Calculated properties

FeB-type titanium monosilicide (space group Pnma)
functional: GGA-PBE
volume: 14.9 Å³/atom

CsRbSe3 (space group Cmc21)
functional: GGA-PBE
volume: 38.1 Å³/atom

RuCoAl4 (space group I4/mmm)
functional: PET-OMat-S (machine-learned potential)
volume: 16.1 Å³/atom

MoGeSi (space group Pnma)
functional: GGA-PBEsol
volume: 14.8 Å³/atom